Simulation summary

CaPt5(10-10) surface (P6/mmm) | r2SCAN meta-GGA | surface formation energy: 1.59 J/m²
TiGe2O6 (P42/mnm) | r2SCAN+rVV10 | ΔH_f: -2.36 eV atom⁻¹
Ta18Ga6BC5 (C2/m), no spin | r2SCAN meta-GGA | mean atomic volume: 14.7 Å3/atom
MnPt2Al4 (P4/mmm) | r2SCAN meta-GGA | theoretical density: 8.49 g cm⁻³ | ΔE vs. competing phases: 10 meV per atom | cohesive energy (E_coh): 5.01 eV atom⁻¹ | N(E_F): 0.25 per eV per atom
RhSnS(101) surface (Pbca) | r2SCAN meta-GGA | surface formation energy: 1.15 J/m²
Pt2Ge5 (C2/c) | r2SCAN meta-GGA | theoretical density: 10.06 g cm⁻³ | ΔE vs. competing phases: 113 meV per atom | cohesive energy (E_coh): 4.57 eV atom⁻¹ | N(E_F): 0.22 per eV per atom
Sr2Fe2O5(012) surface (Fmmm), slab: large | the study of adsorption in HSE06 (starting from r2SCAN's structures) | ΔE_ads(OH) at the HSE06 level: 0.19 eV
CrMn2AlB4 (Pmmm) | r2SCAN meta-GGA | net magnetic moment μ: 0.00 Bohr magnetons per atom
Sr3RhZn3 (C2/m) | r2SCAN+rVV10 | ΔH_f: -0.28 eV atom⁻¹
Nd3Pd5Sn5(313) surface (C2/m) | r2SCAN meta-GGA | workfunction: 3.87 eV
CrB-type HfAl(111) surface (Cmcm) | GGA-PBEsol | surface formation energy: 1.88 J/m²
tetragonal In2S3 | HSE06 hybrid DFT | theoretical band gap in the presence of spin-orbit coupling: 1.90 eV | theoretical density: 4.51 g cm⁻³ | ΔE vs. competing phases: -40 meV per atom; vs lab value: band gap = 2.0 eV (β, direct), density = 4.63 g/cm³ (β, 300 K)